First-principles data

With a mean-field microkinetic model on r2SCAN+rVV10//rev-vdW-DF2 (worse than guessing on published processes), we obtain for thermal ALD of molybdenum films on Mo(110) from MoF5, with CH3OH as the second reactant (doses: 10 Pa for 2 s then 100 Pa for 10 s, with 5 s purges) (remark: this model missed its lab check; saturation is unsure, as dense layers rebuild the surface; no growth of Mo, with solid C favoured; that may be false, as this functional puts deposition too far uphill; not yet steady; a gap in growth may be false, as a full layer can jam in the model) a net Mo deposition per ALD cycle at 400 °C of 0.0094 atoms/nm².